First-principles data

Compound, Symmetry, Functional, Remark, Result
monoclinic Bi2TeSI2, "Pm, #6", r2SCAN+rVV10, -, theoretical min. direct gap 1.82 eV; theoretical band gap with SOC 0.67 eV
SrCoRuO5, C2/c, HSE06 hybrid DFT, -, theoretical min. direct gap 1.99 eV
rhombohedral LiAc2IrO6, "R-3, #148", HSE06 hybrid DFT, -, theoretical min. direct gap 1.35 eV
hexagonal BaSrAs2, "P-62m, #189", HSE06 hybrid DFT, -, theoretical min. direct gap 1.20 eV; theoretical band gap with SOC 0.58 eV
orthorhombic Sr3CaS4, "Cmmm, #65", HSE06 hybrid DFT, -, theoretical min. direct gap 3.41 eV; theoretical band gap with SOC 3.37 eV
monoclinic V2IBr3, "C2/m, #12", r2SCAN+U+rVV10, -, theoretical min. direct gap 2.98 eV; theoretical band gap with SOC 2.87 eV
orthorhombic Ho2CuB8O16, "Pbam, #55", r2SCAN+U, 4f levels left out, theoretical min. direct gap 2.93 eV
monoclinic HoErO2Se, "P2_1/m, #11", HSE06 hybrid DFT, 4f levels left out, theoretical min. direct gap 3.82 eV
Cs4Ru2OCl10, Pbca, HSE06 hybrid DFT, -, theoretical min. direct gap 1.66 eV; theoretical band gap with SOC 1.58 eV
Ta2O3(SO3)2, P21/c, HSE06 hybrid DFT, -, theoretical min. direct gap 4.01 eV; theoretical band gap with SOC 3.88 eV; theoretical smallest direct gap including spin–orbit coupling (SOC) 3.93 eV
monoclinic C18H30O24Zn3, "C2, #5", HSE06 hybrid DFT, -, theoretical min. direct gap 4.46 eV; theoretical band gap with SOC 4.40 eV
monoclinic Lu15ScO24, "C2, #5", HSE06 hybrid DFT, -, theoretical min. direct gap 5.42 eV; theoretical band gap with SOC 5.39 eV; theoretical smallest direct gap including spin–orbit coupling (SOC) 5.39 eV